DFT results

clean Mo(110) surface, surface Mo atom (bonded to 10 Mo, and to W of the adsorbate; level with the adsorbate-free surface's top heavy atom; one of 2 alike) beside the adsorbed product of the step WF4* → WF3* + F* (earlier: WF6 dissociates at its bond to F, then the fragment gives F to the face), coverage 0.89 per nm² by r²SCAN ΔSCF on r²SCAN+rVV10 geometries (remark: its lab check passed, but had no case like this; the product may have lower forms) => core-level Mo 3d5/2 binding energy (from the Fermi level, calibrated to one measured line) 227.56 eV, core-level Mo 3d5/2 binding-energy shift (relative to the substrate's own line) -0.34 eV, initial-state part of the Mo 3d5/2 shift (relative to the substrate's own line) -0.37 eV, final-state (screening) part of the Mo 3d5/2 shift (relative to the substrate's own line) 0.03 eV
monoclinic HfO2(010) between Mo(110) electrodes, Mo atom (bonded to 1 O at 2.16 Å and 8 Mo at 2.61 to 3.13 Å; in the electrode's outer plane) in a stack by LAK ΔSCF on r²SCAN geometries (remark: atoms' shifts narrowly missed their lab check; one small model of the interface) => core-level Mo 3d5/2 binding energy (from the Fermi level, calibrated to one measured line) 227.99 eV, core-level Mo 3d binding-energy shift (relative to the mean line inside the electrode) -0.19 eV
(2×1)-reconstructed Si(100) surface with one Si–NH₂ and one Si–H per dimer, all Si–NH₂ on the same side of the row, Mo atom (in ClMoO2; bonded to 2 O and Cl, and to N of the surface) of the adsorbed product of the step N-H* + MoO2Cl2 → N-MoO2Cl* + HCl, coverage 0.85 per nm² by HSE06 ΔSCF on r²SCAN+rVV10 geometries (remark: its lab check passed, but had no case like this; its calibration, in a metal, may not carry over; the product may have lower forms; less sure, as electrons probably drifted into a level that the hole pulls down; functionals disagree widely; less sure for a transition metal in a compound) => core-level Mo 3d5/2 binding energy (from the vacuum level of the adsorbate-free surface, calibrated to one measured line) 236.37 eV